First-principles data

SnMo3 [P4/nmm] by r2SCAN -> formation energy 0.14 eV per atom
ScBiLaNaO6 [Pc] by r2SCAN -> formation energy -2.54 eV per atom
KTl3Cr2V2Cl10F2 [P1] by r2SCAN -> formation energy -1.71 eV per atom
Hf5Zr15O37S [P1] by r2SCANh -> formation energy -3.61 eV per atom
Sn12GdSr2NaO16 [Pm] by r2SCAN -> formation energy -1.77 eV per atom
LaAcCoAlO6 [P42/mmc] by r2SCAN -> formation energy -3.07 eV per atom
PdIn14Ge6S28 [P-1] by r2SCANh -> formation energy -0.56 eV per atom
ULiO3Cl [Imma] by r2SCAN+D4 -> formation energy -2.84 eV per atom
Bi7Ni6Sc6Y2SrK3Se3 [R3m] by r2SCAN -> formation energy -0.97 eV per atom
Mg11Zn4ScS16 [I4/mmm] by r2SCAN -> formation energy -1.45 eV per atom
Pb7TlTe8 [Fm-3m] by r2SCAN+rVV10 -> formation energy -0.45 eV per atom
beryllium telluride [P63mc] by HSE06 -> formation energy -0.50 eV per atom